Computed values

RPBE//rev-vdW-DF2 gives the reaction Me-amd* + O* → CH3NC(CH2)NCH3* + OH* on Ru(10-11) (Me-amd: N,N'-dimethylacetamidinate) (remark: not checked against measurements) a ΔE_rxn (species adsorbed separately) of 0.63 eV.

r2SCAN+rVV10 gives the reaction Mo-[C3H7Si]* + MoO2Cl2 → Mo-MoOCl2(O[C3H7Si])* at a full inhibitor layer of trichloro(propyl)silane (bound by Si(nPr)Cl3 → SiC3H7* + 3 Cl*; 2.0 per nm²) on clean (110) surface of molybdenum (1.54 nm² cell) (remark: not checked against measurements) an energy of the adsorbed products relative to the separated reactants of -1.61 eV.

rev-vdW-DF2//r2SCAN+rVV10 gives the reaction [Cl]* + Ru(EtCp)2 → EtCp* + [Cl]Ru(EtCp) (Ru(EtCp)2 = bis(ethylcyclopentadienyl)ruthenium) at a full inhibitor layer of trichloro(propyl)silane (bound by Si(nPr)Cl3 → SiC3H7Cl2* + Cl*; 1.7 per nm²), less one molecule per cell, on bare TiN(100) surface (1.78 nm² cell) (remark: not checked against measurements) a reaction energy including product desorption, relative to the separated reactants of 2.91 eV.

optB88-vdW//rev-vdW-DF2 gives the conversion of surface-bound AlH(N(CH3)3) to surface-bound Al(N(CH3)3) plus one H adatom on the aluminum/nickel-terminated (110) face of NiAl (remark: this method puts whole depositions too far uphill) a ΔE_rxn (species adsorbed separately) of 0.09 eV.

r2SCAN+rVV10 predicts that the reaction O-H* + HfCpCl3 → O-Hf(C5H5)Cl2* + HCl (HfCpCl3 = trichloro(cyclopentadienyl)hafnium) on OH-terminated a-MoO3 (4.1 OH/nm²) as a model for molybdenum native oxide (1.46 nm² cell) (remark: not checked against measurements; one patch of a glass that a learned potential made) has an energy of the adsorbed products relative to the separated reactants of -0.60 eV, a reaction energy including product desorption, relative to the separated reactants of 0.01 eV and an E_des of the gaseous product of 0.61 eV.

r2SCAN+rVV10//rev-vdW-DF2 gives bond scission in NH3* yielding NH2* + H* on hexagonal MoSi2(10-11) terminated by Si atoms (remark: not checked against measurements) a ΔE_rxn (species adsorbed separately) of -0.86 eV.

r2SCAN+rVV10 predicts that the reaction Zr-O + HF → Zr-F + H-O of one molecule with one Zr-O bond in amorphous-phase Zr2Al2O7 (at one 2.38 Å bond picked as typical, with the attacked Zr bonded to 7 O, and the leaving O to 1 Al and 3 Zr at angles of 87°, 90° and 129° to the bond) (remark: this method missed its lab check on reaction energies; a learned potential made the glass; other bonds change too; the search is unsure in glasses with a metal; the molecule splits at another bond first) has a ΔE_rxn (vs. free molecule + empty glass, negative = favourable) of -0.07 eV.

RPBE//rev-vdW-DF2 predicts that the CHNH* → CH* + NH* step on the Ni-terminated (100) facet of δ-Ni2Si, indexed with b < a < c (remark: not checked against measurements) has a ΔE_rxn (species adsorbed separately) of 0.63 eV.

HSE06-D3(BJ)//r2SCAN+rVV10 gives the reaction [C6H6N]* + WCl5 → Cl* + [C6H6N]WCl4 at a full inhibitor layer of aniline (bound by aniline + OH* → C6H6N* + H2O; 4.5 per nm²) on amorphous Al2O3 with 7.2×10¹⁴ OH/cm² (1.11 nm² cell) (remark: not checked against measurements; one patch of a glass that a learned potential made; the slab has a lower form) an energy of the adsorbed products relative to the separated reactants of -1.01 eV and a reaction energy including product desorption, relative to the separated reactants of -0.78 eV.

RPBE//rev-vdW-DF2 gives CoH(PF3)(a) → Co(PF3)(a) + H(a) on the Si-terminated (111) face of CoSi2 (remark: this method puts whole depositions too far uphill) a ΔE_rxn (species adsorbed separately) of -0.24 eV.

RPBE//rev-vdW-DF2 gives the surface reaction CH2CHCHCH2O(ads) + O(ads) → CH2CHCHCHO(ads) + OH(ads) on Ir(211) (remark: not checked against measurements) a ΔE_rxn (species adsorbed separately) of -0.32 eV.

rev-vdW-DF2 predicts that CH2C(ads) → CH2(ads) + C(ads) on θ-CuAl2(001) with Al termination (remark: not checked against measurements) has a ΔE_rxn (species adsorbed separately) of -0.11 eV.

RPBE//rev-vdW-DF2 predicts that the CH3CH(CH3)NCCHNC(CH3)CH3* fragmentation step giving CH3CH(CH3)NCCHN* + CH3CCH3* on a CoSi(100) slab with an Co/Si mixed termination (remark: not checked against measurements) has a ΔE_rxn (species adsorbed separately) of 0.09 eV.

optB88-vdW//rev-vdW-DF2 gives the reaction CH3C* + O* → CH2C* + OH* on Rh(211) (remark: not checked against measurements) a ΔE_rxn (species adsorbed separately) of -0.08 eV.

RPBE//rev-vdW-DF2 predicts that the H-transfer step from adsorbed CH3N(CH)CH3 to the Cu(111) surface, CH3N(CH)CH3* → CH3N(C)CH3* + H* (remark: not checked against measurements) has a ΔE_rxn (species adsorbed separately) of 0.00 eV.

rev-vdW-DF2 gives the reaction RuCl2* + H* → RuCl* + HCl* on Al-terminated RuAl(100) (remark: this method puts whole depositions too far uphill) a ΔE_rxn (species adsorbed separately) of 1.29 eV.

optB88-vdW//r2SCAN+rVV10 predicts that the reaction O-H* + Ru(chd)(CO)3 → O-Ru(CO)3(chd·H)* (Ru(chd)(CO)3 = tricarbonyl(1,3-cyclohexadiene)ruthenium) on amorphous TiO2 with 4.1 OH per nm² (1.46 nm² cell) (remark: not checked against measurements; one patch of a glass that a learned potential made) has an energy of the adsorbed products relative to the separated reactants of -1.20 eV.

rev-vdW-DF2//r2SCAN+rVV10 gives the reaction O-H* + O-Hf(OMe)3* → (O)2Hf(OMe)2* + MeOH (later ligand exchange; following O-H* + Hf(OMe)4 → O-Hf(OMe)3* + MeOH; the grafted Hf is bonded to two O of the surface) on hydroxylated m-HfO2(-111) with 2.3 terminal and 2.3 bridging OH groups per nm² (1.31 nm² cell) (remark: not checked against measurements) an energy change of reaction, final state = separated products of 3.27 eV, a reaction energy to separated products at the most favorable site found of 2.00 eV, a reaction energy ΔE before by-product desorption, products adsorbed of 1.76 eV and a desorption energy of the gas-phase product of 1.51 eV.

optB88-vdW//rev-vdW-DF2 gives COH(ads) → OH(ads) + C(ads) on mixed-terminated (Al/Sc) Al3Sc(111) (remark: not checked against measurements; an adsorbed atom has sunk below the surface) a ΔE_rxn (species adsorbed separately) of -2.39 eV.

HSE06-D3(BJ)//r2SCAN+rVV10 predicts that the reaction O-[C5H13O2Si]* + Hf(NMe2)4 → O-Hf(NMe2)3* + [C5H13O2Si]NMe2 (Hf(NMe2)4 = tetrakis(dimethylamido)hafnium) at a full inhibitor layer of trimethoxy(propyl)silane (bound by Si(nPr)(OMe)3 + H* → SiC5H13O2* + CH4O; 2.8 per nm²), less one molecule per cell, on amorphous SiO2 with 4.1×10¹⁴ OH/cm² (1.45 nm² cell) (remark: not checked against measurements; one patch of a glass that a learned potential made; the slab has a lower form) has an energy of the adsorbed products relative to the separated reactants of 0.02 eV and a reaction energy including product desorption, relative to the separated reactants of -0.54 eV.

HSE06-D3(BJ)//r2SCAN+rVV10 predicts that the reaction SnCl4 → SnCl3* + Cl* (opening one of the surface's Si-Si bonds) on Si(100)-(2×1):Cl with one Cl per dimer atom (1.18 nm² cell) (remark: not checked against measurements) has an energy of the adsorbed products relative to the separated reactants of 1.17 eV.

optB88-vdW//rev-vdW-DF2 gives the reaction cod* → cyclo[CH2CH2CHCHCH2CHCHCH]* + H* on Al/Ir-terminated IrAl(110) (cod: 1,5-cyclooctadiene) (remark: not checked against measurements) a ΔE_rxn (species adsorbed separately) of 0.05 eV.

rev-vdW-DF2//r2SCAN+rVV10 predicts that the reaction MoOF4 → MoF4* + O* at a full inhibitor layer of bis(dimethylamino)dimethylsilane (bound by SiMe2(NMe2)2 → SiC4H12N* + C2H6N*; 1.3 per nm²) on bare W(110) (1.48 nm² cell) (remark: not checked against measurements) has an energy of the adsorbed products relative to the separated reactants of -2.49 eV.

RPBE//r2SCAN+rVV10 gives the reaction H* + H* → H2(g) (recombinative desorption) at two bonded surface atoms (Si-H and Ge-H) on (110) face of silicon capped with hydrogen atoms (1.25 nm² cell) (remark: not checked against measurements; other bonds change too; the surface rearranged as it relaxed) an energy change of reaction, final state = separated products of 1.37 eV, a reaction energy ΔE before by-product desorption, products adsorbed of 1.41 eV and a desorption energy of the gas-phase product of -0.04 eV.